According to rev-vdW-DF2//r²SCAN+rVV10, OH adsorbed on amorphous SiO2 with 4.1 F per nm² (coverage 0.69 per nm², intact) (remark: not checked against measurements; one small patch, and a learned potential made the glass; the surface is metastable, as it has a lower form) has an adsorption energy (negative if bound) of -0.64 eV.
At the HSE06-D3//r²SCAN+rVV10 level, B2H6 adsorbed on Si(100)-(2×1) with one NH2 and one H per dimer, all NH2 on the same side of the row (coverage 0.85 per nm², intact) (remark: not checked against measurements) shows an adsorption energy (negative if bound) of -0.27 eV.
At the RPBE-D3//r²SCAN+rVV10 level, CO adsorbed on amorphous HfO2 with 6.7 OH per nm² (coverage 0.84 per nm², intact) (remark: not checked against measurements; one small patch, and a learned potential made the glass) shows an adsorption energy (negative if bound) of -0.32 eV.
According to RPBE-D3//r²SCAN+rVV10, iPrOH adsorbed on bare α-Al2O3(0001) (coverage 0.73 per nm², intact) has an adsorption energy (negative if bound) of -1.60 eV.